- (010)-oriented orthorhombic MgSiAs₂ surface (Pna2₁): DFT-r2SCAN E_vac − E_VBM 5.49 eV
- (001)-oriented monoclinic PdIn₁₆Ge₇S₃₂ surface (C2/m): DFT-r2SCAN E_vac − E_VBM 5.32 eV
- BaLu2S4 (Pnma), (100) surface: r2SCAN+rVV10 E_vac − E_VBM 3.59 eV
- (001)-oriented alpha'-Sr₂SiO₄ surface: DFT-r2SCAN E_vac − E_VBM 4.47 eV
- (100)-oriented orthorhombic WTeSe surface (Pnnm): r2SCAN+rVV10 E_vac − E_VBM 4.97 eV
- (100)-oriented Ruddlesden–Popper Sr₃Sn₂O₇ surface (Cmc2₁): DFT-r2SCAN E_vac − E_VBM 4.36 eV
- silica sodalite (SiO₂) (Im3̄m), (110) slab: DFT-r2SCAN E_vac − E_VBM 8.44 eV [observed: SiO2 (amorphous): ionisation energy 9.4 eV]
- AgScCl4 (Cmmm), (100) surface: DFT-r2SCAN E_vac − E_VBM 6.61 eV
- (010)-oriented orthorhombic Cs₂PbTe₂ surface (Ibam): DFT-r2SCAN E_vac − E_VBM 3.35 eV
- (100)-oriented tetragonal SrCu₂O₂ surface (I4₁/amd): DFT-r2SCAN E_vac − E_VBM 3.79 eV
- BaCuInS3 (Pna21), (110) surface: r2SCAN+rVV10 E_vac − E_VBM 4.15 eV
- SrNi4O8 (R-3m), (0001) surface: r2SCAN+U E_vac − E_VBM 2.63 eV
- (010)-oriented monoclinic Hg₂CdZnS₄ surface (Cm): DFT-r2SCAN E_vac − E_VBM 5.81 eV
- (100)-oriented orthorhombic Cs₂Sr₃Ti₄O₁₁F₂ surface (Fmm2): r2SCAN+rVV10 E_vac − E_VBM 2.85 eV
- NbCu3Po4 (P-43m), (100) surface: DFT-r2SCAN E_vac − E_VBM 4.26 eV
- (101̄2)-oriented trigonal LaCrTeO₆ surface (P3̄1c): DFT-r2SCAN E_vac − E_VBM 4.80 eV
- (0001)-oriented trigonal Li₃LaSb₂ surface (P3̄m1): DFT-r2SCAN E_vac − E_VBM 3.40 eV
- (001)-oriented tetragonal Th₂O₃Te surface (P4/nmm): r2SCAN+rVV10 E_vac − E_VBM 6.03 eV
- (102)-oriented monoclinic WMoO₆ surface (P2₁): r2SCAN+U E_vac − E_VBM 9.00 eV
- (103)-oriented tetragonal BaMn₂Bi₂ surface (I4/mmm): r2SCAN+rVV10 E_vac − E_VBM 3.85 eV
- (0001)-oriented hexagonal YN surface (P6₃/mmc): DFT-r2SCAN E_vac − E_VBM 3.58 eV
- (100)-oriented tetragonal Ba₂CuInS₄ surface (I4̄): DFT-r2SCAN E_vac − E_VBM 4.67 eV
- (131)-oriented monoclinic Na₃LiSn₂O₆ surface (C2/m): DFT-r2SCAN E_vac − E_VBM 5.56 eV
- (210)-oriented orthorhombic Cd₃ZnTe₂Se₂ surface (Pmn2₁): r2SCAN+rVV10 E_vac − E_VBM 5.72 eV